Compound & Space group & Method & Remark & Result \\
\hline
orthorhombic Tl$_2$HfO$_3$ & Pnma, No. 62 & r2SCAN & - & energy of formation -2.19 eV/atom \\
orthorhombic Ba$_4$La$_2$Fe$_3$GaO$_{12}$F$_2$ & Pmma, No. 51 & r2SCAN+U & the magnetic order is undecided & largest atomic moment 3.91 μB; lead of parallel spins over the best other order -189 meV per magnetic atom \\